Simulation summary

| Crystal | Symmetry | Case | Functional | Remark | Result |
|---|---|---|---|---|---|
| rhombohedral In₄ZnP₄S | R3m, no. 160 | Mgᵢ | the study of a defect (r2SCAN, against HSE06's band edges) | - | E_f(defect) at E_F = (E_V + E_C)/2 for the most favorable chemical potentials 1.06 eV; ΔE_f of the interstitial (E_F at mid-gap, μ of the pure element) -0.33 eV |
| orthorhombic Sn₂In₂CuAgS₈ | C222₁, no. 20 | - | r2SCAN+rVV10 | - | theoretical density 4.95 g/cm3; decomposition energy ΔE_d (compound minus competing phases) 6 meV/atom; cohesion energy 3.74 eV atom⁻¹ |
| La4Sn2O | I4/mmm | - | r2SCAN+rVV10 | - | magnetization M 0.21 μB per atom |
| triclinic Ga₂₇As₂₅N₂ | P1, no. 1 | - | r²SCAN | - | theoretical density 5.37 g/cm3; decomposition energy ΔE_d (compound minus competing phases) 58 meV/atom; cohesion energy 3.34 eV atom⁻¹ |
| monoclinic CoZnSi₂O₆ | C2/c, no. 15 | - | HSE | the magnetic order is undecided | magnetization M 0.00 μB per atom |
| La2MgO2Se2 | P-4m2 | Sr on La's site | the study of a defect (r2SCAN, against HSE06's band edges, with one trapped carrier's self-interaction removed) | - | E_f(defect) at E_F = (E_V + E_C)/2 for the most favorable chemical potentials 0.79 eV |
| tetragonal CoSi₄ | I4/mmm, no. 139 | - | GGA-PBEsol | - | theoretical density 4.11 g/cm3; decomposition energy ΔE_d (compound minus competing phases) 57 meV/atom; DOS at the Fermi level 0.25 per eV per atom |
| cubic Be₄OsMo | F-43m, no. 216 | - | r²SCAN | - | shear modulus of elasticity 167 GPa; elastic modulus (E) 405 GPa |
| monoclinic Pd₅Ge | C2/m, no. 12 | - | r²SCAN | - | mean E_vac for a set of vacancies 1.13 eV |
| LiTaO2 | P63/mmc | - | HSE | - | computed direct gap E_g^dir 2.72 eV; computed E_g^SOC 2.48 eV; theoretical density 9.66 g/cm3; decomposition energy ΔE_d (compound minus competing phases) -30 meV/atom |
| orthorhombic FeSrNaF₆(120) surface | P2₁2₁2₁, no. 19 | - | r2SCAN+U | - | surface energy 0.49 J/m2 |
| orthorhombic Ga₃SiCN₃(010) surface | Pmn2₁, no. 31 | against: TiO2 | band alignment (HSE06, as a correction to r2SCAN+rVV10) | - | HSE06 conduction band minimum of the most stable surface referenced to the rutile TiO₂ CBM 2.47 eV; HSE06 hole injection barrier from rutile TiO₂ -2.19 eV; HSE06 barrier height min(Φ_e, Φ_h) from TiO₂ (rutile) -2.19 eV |
| rhombohedral Sn₃Sr₁₄As₁₂ | R3, no. 146 | - | r²SCAN | - | B_0 40 GPa |
| orthorhombic ZnYCsTe₃(010) surface | Cmcm, no. 63 | - | r2SCAN+rVV10 | - | E_vac − E_VBM 2.90 eV |
| monoclinic NbFeTe₃ | P2₁/m, no. 11 | - | r2SCAN+rVV10 | - | computed VBM–CBM gap 0.08 eV |
| hexagonal AgYbGe | P-62m, no. 189 | - | GGA-PBEsol | - | shear modulus of elasticity 38 GPa; elastic modulus (E) 98 GPa |